Task: estimate the r2SCAN+rVV10 result for Rh2MnTe4 [Fd-3m].
Answer: modulus of the Mn atomic spin moment with SO coupling 4.12 Bohr magnetons

Task: estimate the r2SCAN+U result for NiTeO4 [P21/c].
Answer: modulus of the Ni atomic spin moment with SO coupling 1.71 Bohr magnetons

Task: estimate the r2SCAN+U result for PuFrO4 [P4/mmm].
Answer: modulus of the Pu atomic spin moment with SO coupling 1.05 Bohr magnetons

Task: estimate the r2SCAN+U result for MnSbF4 [I41/amd].
Answer: modulus of the Mn atomic spin moment with SO coupling 4.08 Bohr magnetons

Task: estimate the r2SCAN+rVV10 result for NpHfS4 [C2/m].
Answer: modulus of the Np atomic spin moment with SO coupling 2.75 Bohr magnetons

Q: What does r2SCAN meta-GGA give for Y3Cu2CmO8 [P4mm]?
A: The modulus of the Cu atomic spin moment with SO coupling is 0.45 Bohr magnetons and the magnitude of the Cm spin magnetic moment with spin-orbit coupling is 6.09 Bohr magnetons.

Task: estimate the r2SCAN+U+rVV10 result for MnTl2CsBr6 [P21/c].
Answer: modulus of the Mn atomic spin moment with SO coupling 4.05 Bohr magnetons and net μ_spin (SOC) 4.01 μB per formula unit

Task: estimate the r2SCAN+U result for Np2O9P2 [Cmce].
Answer: modulus of the Np atomic spin moment with SO coupling 2.35 Bohr magnetons

Task: estimate the r2SCAN+rVV10 result for CrTaSe5 [P21/m].
Answer: modulus of the Cr atomic spin moment with SO coupling 2.82 Bohr magnetons and net μ_spin (SOC) 2.84 μB per formula unit

Task: estimate the r2SCAN meta-GGA result for YbCmV2O8 [I-4m2].
Answer: modulus of the Yb atomic spin moment with SO coupling 0.80 Bohr magnetons, magnitude of the Cm spin magnetic moment with spin-orbit coupling 6.14 Bohr magnetons and net μ_spin (SOC) 5.93 μB per formula unit

Task: estimate the r2SCAN meta-GGA result for GaPd2U [Pnma].
Answer: modulus of the U atomic spin moment with SO coupling 2.27 Bohr magnetons

Q: What does r2SCAN+U give for PaCoPbO5 [C2/c]?
A: The modulus of the Co atomic spin moment with SO coupling is 2.85 Bohr magnetons.

Q: What does r2SCAN+U give for PuLi8O6 [R-3]?
A: The modulus of the Pu atomic spin moment with SO coupling is 3.40 Bohr magnetons and the net μ_spin (SOC) is 3.84 μB per formula unit.

Q: What does r2SCAN meta-GGA give for SnCo2U2 [P4/mbm]?
A: The modulus of the U atomic spin moment with SO coupling is 1.61 Bohr magnetons, the modulus of the Co atomic spin moment with SO coupling is 0.85 Bohr magnetons and the net μ_spin (SOC) is 2.55 μB per formula unit.

Task: estimate the r2SCAN meta-GGA result for Au2Pd3Mn2 [C2/m].
Answer: modulus of the Mn atomic spin moment with SO coupling 4.19 Bohr magnetons

Q: What does r2SCAN+rVV10 give for BiCe2Rb3Te6 [C2/m]?
A: The modulus of the Ce atomic spin moment with SO coupling is 1.03 Bohr magnetons and the net μ_spin (SOC) is 1.99 μB per formula unit.

Q: What does r2SCAN+rVV10 give for MnSbSe2 [P21/m]?
A: The modulus of the Mn atomic spin moment with SO coupling is 3.79 Bohr magnetons.

Q: What does r2SCAN meta-GGA give for BiCm3Sn4O14 [R-3m]?
A: The magnitude of the Cm spin magnetic moment with spin-orbit coupling is 6.17 Bohr magnetons and the net μ_spin (SOC) is 6.83 μB per formula unit.

Q: What does r2SCAN+U give for PbCoTc2O8 [C2/m]?
A: The modulus of the Co atomic spin moment with SO coupling is 2.49 Bohr magnetons, the modulus of the Tc atomic spin moment with SO coupling is 0.39 Bohr magnetons and the net μ_spin (SOC) is 1.02 μB per formula unit.

Q: What does r2SCAN+rVV10 give for Rb2ScNpSe4 [P2/m]?
A: The modulus of the Np atomic spin moment with SO coupling is 3.54 Bohr magnetons.

Task: estimate the r2SCAN meta-GGA result for Zn4VHf [F-43m].
Answer: modulus of the V atomic spin moment with SO coupling 2.47 Bohr magnetons and net μ_spin (SOC) 2.80 μB per formula unit

Q: What does r2SCAN meta-GGA give for BaNp2F11 [Ibam]?
A: The modulus of the Np atomic spin moment with SO coupling is 2.02 Bohr magnetons and the net μ_spin (SOC) is 0.00 μB per formula unit.

Task: estimate the r2SCAN+rVV10 result for Pu3UTl4S8 [R-3m].
Answer: modulus of the U atomic spin moment with SO coupling 2.26 Bohr magnetons, modulus of the Pu atomic spin moment with SO coupling 4.61 Bohr magnetons and net μ_spin (SOC) 17.40 μB per formula unit

Task: estimate the r2SCAN+U+rVV10 result for Mn2CuCsI8 [P-3].
Answer: modulus of the Cu atomic spin moment with SO coupling 0.38 Bohr magnetons, modulus of the Mn atomic spin moment with SO coupling 4.42 Bohr magnetons and net μ_spin (SOC) 8.16 μB per formula unit